## wurtzite AlN(0001) sandwiched between short-circuited Ru(0001) electrodes, 16 cation planes thick, hcp Ru strained to fit the film, abrupt single-domain model
LDA on r²SCAN+rVV10 geometries results
remark: not checked against measurements; sensitive to the k-mesh
E⊥ in the film (normal to the film plane, negative if opposing P): 0.4 MV/cm

## the reaction AlH3(N(CH3)3)* → AlH3* + N(CH3)3* on Rh(111) precovered with 2.5 Me-amd per nm², 1.57 nm² cell, Me-amd: N,N'-dimethylacetamidinate
r²SCAN+rVV10//rev-vdW-DF2 results
remark: the same calculation in rev-vdW-DF2 missed its lab check on clean surfaces' barriers; it may split as it lands; no saddle, and the path may rise further; the slab's lower magnetic state isn't used
activation energy along the proposed path, from the adsorbed reactant: 1.41 eV